DFT-PBEsol gives the non-close-packed step running along [11-2] on the (111) surface of iridium (Fm-3m, #225) (unreconstructed, one layer high, from the vicinal (132) surface with terraces 5.4 Å wide, for the Ir atom with 9 neighbours within 3.25 Å) an outward displacement from the bulk site (normal to the vicinal surface) of -0.06 Å, a mean change in its bond lengths from the bulk of -1.4 % and a centre of its occupied d states (relative to the Fermi level) of -3.28 eV.

r2SCAN+rVV10 predicts that a vacuum-separated ZrO2 (010) slab containing 2 cation planes and constructed from the nonpolar orthorhombic structure (space group Pbcn) (indexed on a 5.0 × 5.6 × 5.2 Å cell, bare) (remark: not checked against measurements; the Pbcn crystal isn't quite a minimum; the film left that phase as it relaxed, and what it became depends on the search) has a mean cation Bader charge in cation layer 1 (counted from the surface, mean of both faces) of 2.60 e.

HSE06-D3(BJ)//r2SCAN+rVV10 gives the reaction Cu(N2H4)* + N2H4(g) → Cu(N2H4)2* at a top Cu atom (originally bonded to 4 Cl) on CuCl2(001) (1.67 nm² cell) (remark: not checked against measurements; a lower magnetic state may exist; a state may be metastable; its electronic state is in doubt) a reaction energy of the ligand's uptake of -1.47 eV.

scalar-relativistic r2SCAN predicts that an isolated neutral Cu–Sn atom pair (lowest electronic state found, relative to the separate atoms) (remark: not checked against measurements) has an interaction energy (1.3 Å apart) of 38.28 eV, an interaction energy (1.4 Å apart) of 23.70 eV, an interaction energy (1.5 Å apart) of 14.46 eV, an interaction energy (1.6 Å apart) of 8.468 eV, an interaction energy (1.8 Å apart) of 1.781 eV and an interaction energy (2 Å apart) of -1.004 eV.

transition-state theory on rev-vdW-DF2//r2SCAN+rVV10 gives MoO2Cl2 adsorbed on a full inhibitor layer of bis(dimethylamino)dimethylsilane (bound by SiMe2(NMe2)2 + H* → SiC4H12N* + C2H7N; 2.1 per nm²) on a-SiO2 with an OH site density of 4.1 sites/nm² (1.45 nm² cell) (remark: not checked against measurements; one patch of a glass that a learned potential made; the slab has a lower form; with estimated vibrations) a Arrhenius activation energy of molecular desorption (400 °C) of 0.70 eV, a log10 of the rate constant of molecular desorption in s⁻¹ (250 °C) of 10.8 and a log10 of the rate constant of molecular desorption in s⁻¹ (400 °C) of 12.3.

r2SCAN+rVV10 gives Si(111), with one H on each top Si atom, after adsorbing 2.6 HF per nm² (1.15 nm² cell) (remark: a rebuilt layer, which a real surface needn't reach; from a provisional projection) a mean ICOHP of the intact back bonds to Si before the modification (surface Si bonded to 1 H of the added atoms) of -5.54 eV and a mean ICOHP of the intact back bonds to Si after the modification (surface Si bonded to 1 H of the added atoms) of -5.59 eV.

scalar-relativistic PBE0 gives an isolated neutral Ca–In atom pair (lowest electronic state found, relative to the separate atoms) (remark: not checked against measurements) an interaction energy (1.2 Å apart) of 71.02 eV, an interaction energy (1.3 Å apart) of 49.34 eV, an interaction energy (1.4 Å apart) of 34.47 eV, an interaction energy (1.5 Å apart) of 24.18 eV, an interaction energy (1.6 Å apart) of 17.09 eV and an interaction energy (1.8 Å apart) of 8.647 eV.

r2SCAN+rVV10 predicts that one He atom in phosphosilicate glass (PSG) with P:Si = 1:8 (Si32P4O74 model) (at one cell's bottleneck, in a ring of 9 Si, 1 P and 10 O atoms, centred 2.21 Å from the nearest atom of the undisturbed glass, closest contact He to O 2.41 Å) (remark: the glass is a bond-switching model) has a length of the hop over the barrier of 5.6 Å, a largest net move of an atom of the glass in the hop over the barrier of 0.0 Å, a barrier of that single hop from its shallower side (at coarser settings) of 0.22 eV and a barrier of that single hop from its deeper side (at coarser settings) of 0.22 eV.